First-principles data

C6H4Au2Cl6N2S2 (C2/c) | r2SCAN+rVV10 | m_e*: 3.40 m0
orthorhombic Cs2LiP (Cmcm) | r2SCAN+rVV10 | m_e*: 0.27 m0
ZrSnSe3 (Pnma) | r2SCAN+rVV10 | m_e*: 0.73 m0
rhombohedral NaTi2V3O12 (R-3c) | r²SCAN | m_e*: 2.00 m0
β-YF3-type samarium(III) fluoride | r²SCAN | m_e*: 2.30 m0
monoclinic BaCuN (C2/c) | HSE06 with spin–orbit coupling | m_e*: 0.31 m0
orthorhombic Ca2AgSbS4 (Fmm2) | r²SCAN | m_e*: 0.48 m0
triclinic C16H14N4NiO6S4 (P-1) | r2SCAN+rVV10 | m_e*: 3.30 m0
orthorhombic BaPbGa4O8 (Imm2) | r²SCAN | m_e*: 1.90 m0
cubic double perovskite Sr2MgTeO6 (Fm-3m) | r²SCAN | m_e*: 0.41 m0
monoclinic Cu2ZrTeSeS (C2/m) | r²SCAN | m_e*: 0.42 m0
orthorhombic NaIn(SeO3)2 (Pnma) | r²SCAN | m_e*: 0.91 m0
triclinic TlNiF6 (P-1) | r2SCAN+U | m_e*: 5.70 m0
rhombohedral KLi6SbO6 (R-3m) | r²SCAN | m_e*: 0.53 m0
hexagonal K2S2 (potassium disulfide) (P-62m) | r2SCAN+rVV10 | m_e*: 0.52 m0
triclinic C17H13FO2 (P-1) | r2SCAN+rVV10 | m_e*: 6.00 m0
K2MnP2O7 (P21/c) | r2SCAN+U | m_e*: 0.52 m0
orthorhombic KNaS (Pnma) | r²SCAN | m_e*: 0.32 m0
triclinic Li2BaPtCl8 (P-1) | r2SCAN+rVV10 | m_e*: 1.00 m0
monoclinic Tl3CuZn2F9 (C2/m) | r²SCAN | m_e*: 3.30 m0
Hg2SnSe4 (I-42m) | r2SCAN+rVV10 | m_e*: 0.10 m0
CaVSi2O6 (C2/c) | r2SCAN+U | m_e*: 0.47 m0
monoclinic BaLaMnTe4 (P21/m) | r2SCAN+rVV10 | m_e*: 0.16 m0
triclinic K2SrAsS4 (P1) | r2SCAN+rVV10 | m_e*: 1.60 m0
tetragonal Rb2CuBr7 (I4/mmm) | r2SCAN+rVV10 | m_e*: 0.25 m0
orthorhombic Rb2CuI2Cl2 (Cmce) | r2SCAN+rVV10 | m_e*: 7.70 m0
cubic Er2Ru2O7 (erbium ruthenate) (Fd-3m) | r²SCAN | m_e*: 1.30 m0
triclinic C11H14BrNO2 (P-1) | r2SCAN+rVV10 | m_e*: 21.00 m0
monoclinic AgAuS3 (P21/c) | r²SCAN | m_e*: 0.62 m0
YAuSnTe3 (P21/m) | r2SCAN+rVV10 | m_e*: 0.49 m0
cubic ordered Ga0.25Al0.75Sb (P-43m) | r2SCAN+rVV10 | m_e*: 0.14 m0
monoclinic C14H14O3 (P21) | r2SCAN+rVV10 | m_e*: 8.90 m0